Simulation summary

a free-standing (-111) film of 5 cation layers cut from monoclinic (P21/c) Hf0.5Zr0.5O2, Hf and Zr in alternate planes, with 1 HCl taken up on each face per 44 Å² cell / r²SCAN on r²SCAN+rVV10 geometries (remark: not checked against measurements) / γ_surf (mean of both faces, relative to the crystal and free HCl at 0 K) 0.48 J/m² / energy above the monoclinic bulk (space group P21/c), with HCl referenced to the free molecule at 0 K 131.8 meV per cation / E_ads per HCl on the clean slab (negative if exothermic) -1.965 eV
vacuum-separated HfO2 (100) slab containing 5 cation planes and constructed from the tetragonal structure (space group P42/nmc), indexed on a 3.6 × 3.6 × 5.2 Å cell, bare / one-shot HSE06 on r²SCAN+rVV10 orbitals and geometries (remark: not checked against measurements) / γ_surf (mean of both faces) 1.61 J/m² / total energy relative to the bulk m-phase (P21/c) 893.3 meV per cation / parent bulk phase energy with the monoclinic (P21/c) bulk set to zero 155.5 meV per cation